{"compound": "zinc-blende AlP", "space_group": "F-43m", "system": "neutral Al interstitial, 54-atom cell, Al-rich", "method": "PET-OMat-S (machine-learned potential)", "formation energy [eV]": 2.78}
{"compound": "ordered Ta0.5Nb0.5MoSe4", "system": "atomically thin sheet", "method": "PBE", "mixing energy relative to isostructural NbMoSe4 and TaMoSe4 sheets [meV per atom]": -0.662}
{"compound": "LiAgF2", "space_group": "Pmn21", "system": "(110) surface, 8.5 Å film", "method": "HSEsol", "E_vac − E_VBM [eV]": 7.78}
{"compound": "In3PSb2", "space_group": "P3m1", "system": "(11-20) surface, 6.8 Å film", "method": "PBE", "nearest-neighbor distance averaged over all atoms [Å]": 2.719, "film thickness t from the outermost nuclear positions [Å]": 5.293, "closest atom–atom distance [Å]": 2.549}
{"compound": "beta-TeO2", "system": "atomically thin sheet, 1 layer thick", "method": "PBE+D3(BJ)", "nearest-neighbor distance averaged over all atoms [Å]": 1.936, "thickness excluding van der Waals radii [Å]": 4.064, "lattice parameter a [Å]": 5.184, "b-axis length [Å]": 5.716}
{"compound": "CdBeSeTe", "space_group": "P3m1", "system": "(11-20) surface, film 10.4 angstroms in thickness", "method": "PBE", "calculated band gap Eg [eV]": 1.65}
{"compound": "fcc Cu", "system": "(001) surface, film 10.7 angstroms in thickness", "method": "revPBE", "remark": "doubtful: it includes the strain energy of another functional's geometry", "specific surface energy [J/m²]": 1.22, "experiment": "Cu (Fm-3m): mean surface energy = 1.725 J/m² (crystal-vapour)"}
{"compound": "Al2NAs", "space_group": "P-4m2", "method": "r2SCAN", "DOS within ~0.4 eV of EF [states/eV per atom]": 0.166}